Simulation summary

formula & theory & remark & G$_{ads}$ (harmonic), 10 Pa, 200 °C [eV] & G$_{ads}$ (harmonic), 10 Pa, 300 °C [eV] & G$_{ads}$ (harmonic), 10 Pa, 400 °C [eV] \\
\hline
CH$_{3}$CH(CH$_{3}$)CH$_{3}$/Ru(10$\bar{1}$1) adsorption system & rev-vdW-DF2 & this method missed its lab check on binding energies & 0.51 & 0.73 & 0.95 \\
MoOCl$_{4}$ on the Si-terminated (110) surface of Mo$_{3}$Si & r2SCAN+rVV10//rev-vdW-DF2 & the same calculation in rev-vdW-DF2 missed its lab check on binding energies & -2.24 & -1.96 & -1.67 \\
CO adsorbed on Al-terminated Al3Ti(110) & rev-vdW-DF2 & this method missed its lab check on binding energies & -0.13 & 0.10 & 0.32 \\
Si(CH3)3(N(C(CH3)(NCH(CH3)2))(CH(CH3)2)) adsorbed on Cu(111) & optB88-vdW//rev-vdW-DF2 & the same calculation in rev-vdW-DF2 missed its lab check on binding energies & 0.25 & 0.53 & 0.81 \\
SiH2F2 adsorbed on Si-terminated NiSi2(111) & rev-vdW-DF2 & this method missed its lab check on binding energies & 0.87 & 1.08 & 1.29 \\
Si$_{2}$Cl$_{6}$ on the Ni/Si-terminated NiSi(010) surface (b < a < c setting) & r2SCAN+rVV10//rev-vdW-DF2 & the same calculation in rev-vdW-DF2 missed its lab check on binding energies & 0.67 & 0.93 & 1.19 \\
CH3C(CH2)CH3 adsorbed on Al-terminated RuAl(100) & rev-vdW-DF2 & this method missed its lab check on binding energies & 0.44 & 0.71 & 0.97 \\
Al/Sc-terminated Al$_{3}$Sc(111) with adsorbed Al(C$_{2}$H$_{5}$)Cl$_{2}$ & optB88-vdW//rev-vdW-DF2 & the same calculation in rev-vdW-DF2 missed its lab check on binding energies & -0.54 & -0.27 & -0.01 \\
Al/Rh-terminated RhAl(110) with adsorbed C$_{2}$H$_{4}$ & optB88-vdW//rev-vdW-DF2 & the same calculation in rev-vdW-DF2 missed its lab check on binding energies & 0.16 & 0.39 & 0.62 \\
CO$_{2}$ on the Si-terminated (111) surface of CoSi$_{2}$ & r2SCAN+rVV10//rev-vdW-DF2 & the same calculation in rev-vdW-DF2 missed its lab check on binding energies & 0.31 & 0.56 & 0.81 \\
CH$_{3}$C(CH$_{3}$)NH on the Al-terminated (110) surface of Al$_{3}$Ta & optB88-vdW//rev-vdW-DF2 & the same calculation in rev-vdW-DF2 missed its lab check on binding energies & -0.03 & 0.22 & 0.47 \\
Ta(CH$_{3}$O)$_{5}$ on the Si-terminated (10$\bar{1}$2) surface of TaSi$_{2}$ & rev-vdW-DF2 & this method missed its lab check on binding energies & 0.03 & 0.38 & 0.73 \\